Computed values

We ran ωB97M-V//r2SCAN+rVV10 on the reaction [C2H5O]* + HfCl4 → Cl* + [C2H5O]HfCl3 at a full inhibitor layer of ethanol (bound by EtOH + OH* → C2H5O* + H2O; 5.9 per nm²), less one molecule per cell, on a-HfO2 with a surface OH coverage of 6.7 per nm² (simulation cell cross-section 1.19 nm²) (remark: not checked against measurements; from a constrained structure, not a true saddle; one patch of a glass that a learned potential made; the top may be a constrained point on the way into the layer) and found that its energy of the transition state with respect to the separated reactants is -0.59 eV.
We ran ωB97X-D3(BJ) on gaseous Fe(CO)3(SMe2) (name: tricarbonyl(dimethyl sulfide)iron) (remark: a ground state's spin is unsure) and found that its distance from the iron centre to a ligand carbon atom is 1.838 Å, its d(Fe–S) is 2.317 Å, its angle between two Fe–C bonds is 99 deg, its smallest C–Fe–S bond angle is 117 deg and its maximum bond angle θ(C-Fe-S) is 119 deg.
We ran r2SCAN+rVV10 on rescaled PBEsol geometries on the densely packed step exposing a triangular microfacet (step B) on the (111) facet of NiSi2 (fluorite structure, unreconstructed, terrace ending in a whole Si-Ni-Si layer, one layer high, from the vicinal (110) surface with terraces 4.4 Å wide, second lowest-energy edge termination in PBEsol at midway chemical potentials, whose least coordinated atom is Ni with 4 neighbours, with 1 fewer Si atom per period than the crystal and its terraces would have) (remark: rough, as it depends on the slab's thickness; such dipoles came out smaller than the few measured ones) and found that its step-induced dipole moment μ per edge repeat (μ > 0 lowers the work function) is -0.034 D.
We ran r2SCAN + one-dimensional multiphonon theory with HSE06 coupling on a Ga vacancy in β-Ga2O3 (4-coordinate Ga site, mean Ga–O bond length 1.84 Å, spin-only moments 2 μB (charge -1) and 1 μB (charge -2), charge -2 in a higher-lying local minimum) (remark: one charge is never the lowest (negative U); the carrier changes its orbital on the way; such values missed their lab check badly, and real capture can be far faster) and found that its electron trapping cross-section at 300 K, direct multiphonon mechanism, trap charge -1 before capture is 1e-20 cm².
When SiH2Cl2 adsorbed on an isolated graphene sheet (intact molecule, surface coverage 0.77 nm^-2) is calculated with RPBE-D3//r2SCAN+rVV10 (remark: not checked against measurements), the E_ad (negative values indicate attraction to the surface) is -0.32 eV.
We ran harmonic transition-state theory on r2SCAN+rVV10//rev-vdW-DF2 on the reaction SiHI(a) → SiH(a) + I(a) on δ-Ni2Si(100), Ni termination, b < a < c axis convention (remark: the same calculation in rev-vdW-DF2 missed its lab check on barriers) and found that its lg(k_fwd/s⁻¹) at 200 °C is 8.4, its lg(k_fwd/s⁻¹) at 300 °C is 9.1, its lg(k_fwd/s⁻¹) at 400 °C is 9.6 and its log10 of the backward rate constant in site⁻¹ s⁻¹ at 300 °C and unit coverages is 5.2.
When intact adsorbed BF3 on hydroxylated α-Al2O3(0001), with 15.3 bridging OH per nm² (coverage 0.73 per nm²) is calculated with r2SCAN on r2SCAN+rVV10 geometries, the vacuum level (VL) shift due to the adsorbate, referenced to the adsorbate-free surface is 0.88 eV.
We ran r²SCAN on TiSi2 (space group Fddd) (C54 structure, axes b < a < c, in tension along [001], other stresses relaxed) (remark: past the first instability in r2SCAN) and found that its Ti-Si bond length (most elongated bond of this type) under a tensile strain of 10% is 2.724 Å, its Ti-Si bond length (most elongated bond of this type) under a tensile strain of 12.5% is 2.769 Å, its Ti-Si bond length (most elongated bond of this type) under a tensile strain of 15% is 2.814 Å, its Ti-Si bond length (most elongated bond of this type) under a tensile strain of 17.5% is 2.858 Å, its Ti-Si bond length (most elongated bond of this type) under a tensile strain of 20% is 2.902 Å and its Ti-Si bond length (most elongated bond of this type) under a tensile strain of 22.5% is 2.945 Å.
When a substitutional vanadium impurity in fcc Ir (space group Fm-3m) is calculated with RPBE (remark: the same calculation in PBEsol missed its lab check), the triply degenerate eigenvalue of the elastic dipole tensor (> 0 for dilatation of the crystal) is -2.9 eV.
We ran PBE0-D3(BJ)//ωB97X-D3(BJ) on gaseous CoCp(NH3)⁺ (quartet, cation of: ammine(cyclopentadienyl)cobalt) (remark: the doublet is spin-contaminated, so the true gap may differ much) and found that its electronic energy of the doublet relative to the quartet is 0.54 eV.
When the reaction O-H* + RuCp2 → O-Ru(C5H5)* + CpH (first ligand exchange) on α-cristobalite SiO2(101) with 4.9 single Si-OH groups per nm² (periodic surface cell, 1.63 nm²) is calculated with rev-vdW-DF2//r2SCAN+rVV10 (remark: not checked against measurements), the E_ads of the unreacted molecule (negative = bound) is -0.71 eV, the reaction energy from separated reactants to separated products is 2.16 eV, the reaction energy ΔE, separated reactants → separated products, at the most favorable site found is 1.94 eV, the ΔE_rxn from the separated reactants to the adsorbed products, prior to desorption is 0.40 eV and the desorption energy of the gaseous product is 1.76 eV.
We ran ωB97M-V/SMD//B3LYP-D4 on the aqueous cleavage of the Si-Si bond of SiF3-SiH3 (a cluster model of silicon) by OH⁻ (3 further explicit waters, etchant at 1 mol/L, associative path) (remark: this method missed its lab check) and found that its free energy of activation ΔG_act (25 °C, max. rise from reactants or any prior minimum) is 72.4 kJ mol⁻¹ and its log10 k (Eyring, per bond, k in s⁻¹, 25 °C, 1 M etchant) is 0.1.
We ran GGA-PBEsol on N_O in the TaN(001)/a-Al2O3/TaN(001) stack with 4.8 excess O per nm² (2.1 Å from the terminating plane of the electrode at interface 1, local bonding 2 Al + 1 Ta, density per area 8.0×10¹³ cm⁻²) (remark: one site in one model; only its sign was checked against measurements) and found that its change in electron barrier height, ΔΦ_B,n (positive = higher EWF) is 0.03 eV.
When (10-10) cleavage of GaN (space group P63mc) (B4 structure, cut through a 1.84 Å interplanar gap, each side ending in Ga and N atoms) is calculated with r²SCAN (remark: on a k-mesh that may miss the band edges), the calculated band gap at a rigid opening of 1.4 Å is 1.26 eV, the calculated band gap at a rigid opening of 1.9 Å is 1.03 eV, the calculated band gap at a rigid opening of 2.6 Å is 0.91 eV and the calculated band gap at a rigid opening of 3.6 Å is 0.89 eV.
When an O atom (bonded to 1 In, 1 Ga and 1 Zn; 3.15 Å from the defect) at interstitial H (charge -1; as a hydroxyl; nearest metals Zn at 2.3 Å, Ga at 2.3 Å, Zn at 2.6 Å, Zn at 2.7 Å and In at 2.7 Å) in amorphous In-Ga-Zn oxide (In:Ga:Zn = 4:2:3) is calculated with r²SCAN (remark: not checked against measurements; a learned potential made the glass; metals trap two of the electrons, and in HSE06 such forms are almost never as stable as charge +1; without the cell's charged background, about 0.2 eV higher per unit of positive charge; with the core hole its sign may differ), the initial-state O 1s core-level binding energy shift relative to the O average in the defect-free film is 0.12 eV and the O 1s binding energy shift in the initial-state approximation, relative to the same atom without the defect is -0.02 eV.
We ran r²SCAN on an O atom (neighbours Ga at 1.84 Å (which has 4 O), Zn at 1.87 Å (4 O), Zn at 1.94 Å (5 O); 2.57 Å from the defect) at interstitial H (charge 0; as H on metal; nearest metals Zn at 2.0 Å, Ga at 2.5 Å, Zn at 2.6 Å, Ga at 2.8 Å and Ga at 3.2 Å) in amorphous-phase InGaZnO4 (remark: a learned potential made the glass; the structure isn't a minimum in HSE06; this form is never the stable one in HSE06) and found that its s-orbital spin population in the atom's PAW sphere is 0.002 electrons and its atomic p spin population (PAW sphere) is 0.048 electrons.
We ran HSE on wurtzite Al0.67Sc0.33N with Hf on 4.17% of the cation sites and C on 4.17% of the anion sites (stress-free, one quasi-random Al30Sc16Hf2C2N46 cell) and found that its longitudinal bulk acoustic wave velocity along the c axis, open circuit is 8.19 km/s.
When interstitial H in diamond-cubic Ge (space group Fd-3m) (in its lowest form at each charge) is calculated with r²SCAN, the lowest eigenvalue of the elastic dipole tensor in charge state -1, with the Fermi level at the VBM (positive for lattice expansion) is 1.8 eV, the middle principal elastic dipole moment at charge -1, Fermi level at VBM (sign convention: positive expands the crystal) is 2.1 eV and the maximum eigenvalue of the elastic dipole tensor P_ij for q = -1 and E_F = E_VBM (positive = expansive) is 2.1 eV.
We ran r2SCAN-D4//ωB97X-D3(BJ) on the gas-phase dissociative electron attachment e⁻ + SiH(OEt)2 → SiH(OEt)⁻ + OEt (remark: not checked against measurements; a structure keeps a stray imaginary mode) and found that its thermochemical threshold E_th(0 K) is 2.80 eV.
When a single W adatom on bare wurtzite ZnO(10-10) (without surface reaction) is calculated with r2SCAN+rVV10 (remark: this method missed its lab check; rests on an intact structure that is metastable against reacting with the surface), the energy released on adsorbing a free atom from vacuum (positive if exothermic) is 2.73 eV.
We ran PBE0-D3(BJ)//ωB97X-D3(BJ) on the gas-phase dissociative ionization e⁻ + SiCl2(NCMe) → SiCl2⁺ + MeCN + 2 e⁻ (NCMe: acetonitrile) (remark: not checked against measurements) and found that its thermochemical threshold E_th(0 K) is 9.97 eV.
We ran RPBE//rev-vdW-DF2 on MoO2(acac)2 adsorbed on Mo(110) precovered with 11.4 Si per nm² (1.75 nm² cell, acac: acetylacetonate) (remark: the same calculation in rev-vdW-DF2 missed its lab check on clean surfaces; an adsorbed state may be short-lived; it binds differently on the clean surface) and found that its ΔE_ads relative to the clean surface (positive = weaker adsorption) is 1.12 eV.
We ran ωB97M-V//r2SCAN+rVV10 on the reaction O-H* + HfCl4 → O-HfCl3* + HCl at a full inhibitor layer of trimethoxy(propyl)silane (bound by Si(nPr)(OMe)3 + H* → SiC5H13O2* + CH4O; 2.0 per nm²) on a-TiO2 with a surface OH coverage of 4.1 per nm² (simulation cell cross-section 1.46 nm²) (remark: not checked against measurements; one patch of a glass that a learned potential made) and found that its reaction energy from the separated reactants to the separated products is -1.14 eV.
When a bilayer of α-In2Se3 (fourfold side up) on α-In2Se3 (fourfold side down) sliding from AbBcA BcAaB to AbBcA CaBbC stacking (stacking order: bottom → top, anions: uppercase) is calculated with DFT-LDA (remark: not checked against measurements), the in-plane lattice constant held at the single-layer value is 3.982 Å and the peak interlayer shear stress (out of AbBcA BcAaB stacking) is 518 MPa.